* adsorbed oxygen atom on a ruthenium (0001) surface already bearing 2.5 acetylacetonate groups per square nanometer, 1.59 nm² cell, acac: acetylacetonate: optB88-vdW//rev-vdW-DF2 (remark: the same calculation in rev-vdW-DF2 missed its lab check on clean surfaces; the clean surface's cell may differ in width) adsorption energy difference from the bare surface (positive if weaker) -0.01 eV